DFT results

AgHg2TlS4 (I-42m)
functional: SCAN+rVV10
formation energy: -0.20 eV per atom

Ca3Ir2B (C2/c), (100) slab, 9.0 Å thin film
functional: DFT-r2SCAN
surface energy: 1.13 J/m²

CoS2Cl2 (C2/m), (001) slab, 20.9 Å thin film
functional: DFT (LDA)
remark: doubtful: it includes the strain energy of another functional's geometry
surface energy: 0.46 J/m²

Sc2InN (P63/mmc), (10-10) slab, 8.4 Å thin film
functional: DFT-PBEsol
density of states within about 0.2 eV of the Fermi level: 0.850 states/eV per atom

Zr4IrGa (I422), neutral Zr vacancy, 24-atom cell, from the pure elements
functional: DFT-HSE06
remark: doubtful: it includes the strain energy of another functional's geometry
formation energy: 3.16 eV

Sr3NiIrO6 (R-3c), indium on the nickel site, sublattice concentration 1/4
functional: DFT-r2SCAN
largest spin moment on one atom: 1.651 μB

CaPt7Sb2P2 (I4/mmm), neutral antimony-on-platinum antisite defect (6-fold site), 24-atom supercell
functional: DFT-r2SCAN
largest shift of a host atom: 0.308 Å

Rb3Cd2Cl7 (I4/mmm), (001) surface, 13.1 Å film
functional: vdW-DF3-opt1
theoretical smallest direct gap: 2.906 eV